DFT results

* monoclinic indium monoselenide [C2/m], 2D slab, thickness of 4 layers: DFT-LDA VBM depth below vacuum 5.65 eV
* CaF2 [Pnma], (010) surface, 3.6 Å film: GGA-PBEsol VBM depth below vacuum 9.23 eV [measured: CaF2 (Fm-3m): ionisation energy = 11.96 eV (printed as work function, Fermi energy plus half the gap)]
* MoSeTe [Pmma], 2D slab, 1-layer-thick film: PBE+D3(BJ) VBM depth below vacuum 4.98 eV
* (001) cristobalite-type germania surface [P4₁2₁2], t_film = 5.5 Å: GGA-PBE VBM depth below vacuum 8.11 eV
* Ga₅InTe₆ [Cm], 2D slab, thickness of 2 layers: rev-vdW-DF2 VBM depth below vacuum 5.12 eV
* platinum disulfide, 2D slab: HSE06 hybrid DFT VBM depth below vacuum 7.02 eV
* ScGaN2 [P3m1], (11-20) surface, 8.5 Å film: GGA-PBE VBM depth below vacuum 4.34 eV
* (112̄0) CdLi₄P₂ surface [R3̄m], t_film = 6.6 Å: BLYP VBM depth below vacuum 3.63 eV
* tetradymite-type Bi₂Se₂Te, 2D slab, thickness of 3 layers: DFT-LDA VBM depth below vacuum 5.67 eV
* MgCd2HgSe4 [Cm], (010) surface, 10.7 Å film: AM05 VBM depth below vacuum 5.76 eV
* Cl₂HfN₂Ti [P2₁/m], 2D slab, thickness of 2 layers: PBE+D3(BJ) VBM depth below vacuum 6.33 eV
* hexagonal molybdenum ditelluride, 2D slab, thickness of 3 layers: SCAN VBM depth below vacuum 4.91 eV [measured: MoTe2 (P63/mmc): ionisation energy = 4.9 eV ((0001) face, photoemission)]